Calculated properties

| crystal | symmetry | method | result |
|---|---|---|---|
| SrFeO4 | I41/a | r²SCAN+U+rVV10 | theoretical density 4.24 g cm⁻³; energy relative to competing phases 245 meV/atom |
| monoclinic Al₃PS₃ | Pc | r²SCAN+rVV10 | ΔEf -1.07 eV atom⁻¹ |
| Ba4SbI5 | Immm | HSE06 | calculated Eg (direct) 1.96 eV |
| Y6Se11 | Pm | r2SCAN | modulus of elasticity in shear 37 GPa; Young's modulus of elasticity 96 GPa |